Calculated properties

NbS2H, P dopant on a S site (P_S) in a sheet, sublattice concentration 1/18; DFT (PBEsol) (remark: doubtful); electron affinity χ: 6.43 eV
CsAgAu2Se2 [C2/m], neutral Au-on-Ag antisite, 36-atom cell, from the pure elements; DFT (r2SCAN); formation energy E_f: 0.11 eV
YCuAs2 [C2/m, no. 12], neutral native Cu interstitial (Cu_i), 32-atom simulation cell; DFT (PBEsol); average DOS within approximately ±0.4 eV of the Fermi level: 0.187 states/eV per atom
ordered La2Si0.5Ge0.5Br2 [P2/m, no. 10]; PBEsol+D3; volume per atom: 31.2 Å³ per atom